Computed values

thermal atomic layer deposition of Rh on Rh(111) using Rh(CH2CHCH2)3, O2 and H2, pulsed in that order, doses: 10 Pa for 2 s then 100 Pa for 10 s then 100 Pa for 10 s, with 5 s purges; a mean-field microkinetic model on RPBE//rev-vdW-DF2 (worse than guessing on published processes) (remark: this model missed its lab check; depends on steps whose barriers are unknown; the model has no sink for the precursor's carbon, so any that stays limits growth; no growth of Rh; that may be false, as this functional puts deposition too far uphill); net Rh growth per cycle (100 °C) 0.00 atoms/nm²; net Rh growth per cycle (200 °C) 0.00 atoms/nm²; net Rh growth per cycle (300 °C) 0.00 atoms/nm²